Calculated properties

formula  system  functional  remark  O 1s XPS peak position on a binding-energy scale zeroed at the adsorbate-free surface's vacuum level and calibrated with one measured line [eV]  XPS chemical shift of O 1s from the substrate component [eV]  initial-state part of BE(O 1s) − BE(substrate O 1s) [eV]  final-state (screening) contribution to the O 1s binding energy shift from the substrate line [eV]
α-cristobalite SiO2(101) with 4.9 single silanols per nm²  O atom (in C10H12HfLaO3; bonded to H, Hf and La) of the adsorbed product of the step Hf-O-H* + LaCp3 → Hf-O-La(C5H5)2* + CpH (earlier: HfCl4 binds at O-H and loses Cl as HCl, then H2O replaces the grafted group's Cl with OH, releasing HCl (three times)), coverage 0.61 per nm²  r2SCAN ΔSCF on r2SCAN+rVV10 geometries  its lab check passed, but had no case like this; the product may have lower forms  538.19  0.22  0.35  -0.13